Computed values

rev-vdW-DF2 run on inward diffusion of N at the Al/Ru-terminated RuAl(110) surface, 1.3 N atoms/nm², from its most stable site on the surface to that up to 2.15 Å deep (remark: not checked against measurements) finished: overall barrier (without zero-point energy) = 1.44 eV, zero-point correction to the barrier = -0.01 eV, rate prefactor (300 °C) = 6.2e+12 s⁻¹
DD-r2SCAN run on wurtzite GaN (P63mc), Mg on Ga's site next to interstitial Be, in its lowest form at each charge (remark: not checked against measurements) finished: lowest principal value of the elastic dipole (positive if it expands the crystal) (charge +1, Fermi level at the valence band top) = 7.2 eV, middle principal value of the elastic dipole (positive if it expands the crystal) (charge +1, Fermi level at the valence band top) = 9.9 eV, highest principal value of the elastic dipole (positive if it expands the crystal) (charge +1, Fermi level at the valence band top) = 12.0 eV